First-principles data

1. reaction RhO(chd)* → Rh(chd)* + O* on Rh(111), chd: 1,3-cyclohexadiene: harmonic transition-state theory on RPBE//rev-vdW-DF2 decadic logarithm of the forward rate coefficient in s⁻¹ at 200 °C 12.8, decadic logarithm of the forward rate coefficient in s⁻¹ at 300 °C 12.8, decadic logarithm of the forward rate coefficient in s⁻¹ at 400 °C 12.8, log10 of the reverse rate constant in s⁻¹ at 300 °C, per site at unit coverages 8.9